Q: What does HISS + one-dimensional multiphonon theory with HSE06 coupling give for Sn on Hf's site next to a vacancy of O in monoclinic HfO2 (P21/c) (on the O site with 3 Hf neighbours at a mean 2.08 Å, net spin 1 μB at charge -1 and 0 μB at charge -2) (remark: such values missed their lab check badly, and real capture can be far faster)?
A: The electron-capture cross section of the -1 charge state at 300 K, direct multiphonon process is 1.4e-16 cm².